Calculated properties

When RuCaSrBaO₆ (space group F4̄3m, no. 216) is calculated with LDA (VWN) (remark: not the ground state; doubtful: it includes the strain energy of another functional's geometry), the E_mix (ref. Ba₂CaRuO₆ and Sr₂CaRuO₆, both Fm3̄m) is 2.833 meV/atom.